crystal  symmetry  case  expt.  functional  remark  theoretical band gap [eV]
LaAuO2  R-3m  +1% biaxial strain in the (0001) plane  -  HSE06 hybrid DFT  -  3.64
Cu2LaO2Te2Y  P4mm, tetragonal  -  -  HSE06 hybrid DFT  -  1.99
rutile SnO2  P42/mnm  -  band gap = 3.6 eV (rutile, direct, low temperature)  HSE06 hybrid DFT  -  2.84
Hg4STe3  P3m1, trigonal  -  -  r²SCAN0  doubtful: the k-mesh, or the interpolation on it, may be too coarse  0.40
Ag2Cl6GeSr  R3, rhombohedral  -  -  evGW0@PBEsol  -  4.87
Ag2SSe3SnZn  Cm, monoclinic  -  -  HSE06 hybrid DFT  -  0.81
Au3NiSr2Zn4  Amm2, orthorhombic  -  -  r2SCAN meta-GGA  -  0.00
P-AlCTi3  -  (001) biaxial strain, ε_∥ = +2.4%, ε_⊥ = 0  -  r2SCAN meta-GGA  -  0.00
BIn4PSb4  R3m, rhombohedral  -  -  DFT (PBEsol)  -  0.00
F2NiO2  P-1, triclinic  -  -  optB86b-vdW  -  0.77
InGa3Te2S2  P3m1  at 3 GPa  -  DFT-LDA  -  0.00
Ga4In2N3Sb3  P3m1, trigonal  -  -  DFT (PBEsol)  -  0.00
S7SeSn3Ti  R3m, rhombohedral  -  -  HSE12  -  1.49
BrSSc  C2/m, monoclinic  -  -  DD-r²SCANH  -  3.96
WMo2  Cmme  on the lattice of NbMo2  -  DFT (PBEsol)  -  0.00
CaAu3Al2  P6/mmm  -  -  optB86b-vdW  -  0.00
Al3O6Sc  P-6m2, hexagonal  -  -  HSE06 hybrid DFT  -  4.38
Cl4Cs4ITl  I4/m, tetragonal  -  -  HISS+SOC  -  3.96
NiSn  P63/mmc, hexagonal  -  -  HSEsol  -  0.00
BaPtZn2  R-3m, rhombohedral  -  -  r2SCAN meta-GGA  -  0.00
Br2Cl4Fr2NaSc  I4/mmm, tetragonal  with the lattice vectors of Fr2AgScBr2Cl4  -  r²SCAN+SOC  -  3.87
As3Sr  C2/m, monoclinic  -  -  N12  doubtful: the gap is so narrow that the bands may be crossed or inverted  0.13
AlAsGa3P3  Amm2, orthorhombic  -  -  DSH  -  2.15
In3Ru  P42/mnm, tetragonal  -  -  TASK  -  0.52
CdHgMgSe3  P-4m2, tetragonal  -  -  DFT-LDA  -  0.43
Cd2STe  Pmn21, orthorhombic  at 2 gigapascals  -  DD-PBE0  -  1.34
Cu2SSeSnTe2Zn  Cm, monoclinic  -  -  r²SCAN+D3(BJ)-ATM  -  0.00
CoIn2Sc3  P4/mmm, tetragonal  -  -  DFT-LDA  -  0.00
NbSe  P-6m2, hexagonal  with the lattice vectors of NbS  -  OFR2  -  0.00
CsNa2S3SbSe  Cm, monoclinic  -  -  HSE06 hybrid DFT  -  3.25
K2LiScBr6  I4/m  -  -  HSE06 hybrid DFT  -  4.57
Ca3Ni2O5  Immm, orthorhombic  -  -  r²SCAN+rVV10  -  0.00